Computed values

[r²SCAN on r²SCAN+rVV10 geometries] bare Cu(111) surface, surface Cu atom (bonded to 9 Cu, and to Cl of the adsorbate; level with the adsorbate-free surface's top heavy atom; one of 2 alike) beside intact adsorbed SiCl3, adsorbate coverage of 1.14 per nm²: initial-state Bader charge of Cu (no core hole) = 0.08 e, final-state partial charge on Cu from Bader analysis, including the charge of the core hole = 0.58 e